Computed values

trigonal Cl6NaTlU [P-31c, no. 163] was studied in r²SCAN+U, where its V_zz(Cl) equals 4.00 ×10²¹ V/m², its electric field gradient asymmetry η at the chlorine nucleus equals 0.62, its unsigned quadrupole coupling constant (QCC) of Cl equals 7.89 MHz and its frequency of the uppermost Cl NQR line equals 4.19 MHz. Bi3SbTe6 [P21/m] was studied in HSE06, where its computed electronic band gap equals 0.95 eV.